First-principles data

YTe (P-6m2) was studied in SCAN, where its density of states N(E) averaged over approximately EF ± 0.2 eV equals 1.298 states/eV per atom and its average electron speed at the Fermi level equals 2.820 10⁵ m/s.

Within RPBE, BaCaZr2O6 (Imm2) (remark: doubtful) is found to have a hole conductivity effective mass (directional harmonic mean) of 2.381 m_e.

A 2D sheet of PbPS3 (on the lattice of SnPS3) was studied in optB86b-vdW, where its electron affinity (EA) equals 4.11 eV.

Cd2SeTe (R3m) was studied in GGA-PBE, where its a equals 4.533 angstrom, its c equals 22.20 angstrom, its theoretical density equals 5.440 g cm⁻³, its average nearest-neighbour interatomic distance equals 2.730 angstrom, its minimum first-shell coordination distance d_min of Te equals 2.823 angstrom and its maximum first-shell bond length around tellurium equals 2.862 angstrom.